DFT results

| Formula | Method | Remark | Result |
|---|---|---|---|
| a-Ta₀.₇₈Ti₀.₁₇Hf₀.₀₅O₂.₃₉ | r2SCAN with HSE06's shift | a learned potential made the glass | calculated Tauc gap 4.49 eV; refractive index at 633 nm 2.129 |
| a-Si₀.₈₁Y₀.₁₉O₁.₉₁ | r2SCAN+rVV10 | a learned potential made the glass | density 2.843 g/cm³; Young's modulus 68.5 GPa; mean coordination of the cations 4.35; mean bond length 1.791 Å; formation energy -3.11 eV/atom |
| amorphous silicon-hydrogen (57 at.% Si and 43 at.% H, ρ = 1.769 g/cm³) | r2SCAN+rVV10 | a learned potential made the glass | Young's modulus 46.7 GPa; mean coordination 3.99; mean bond length 2.343 Å; formation energy 0.156 eV/atom; pressure 0.82 GPa |
| a-Ge₀.₃₄Te₀.₂₅Se₀.₄₁ | DFT-r2SCAN | a learned potential made the glass | static dielectric constant 15.3 |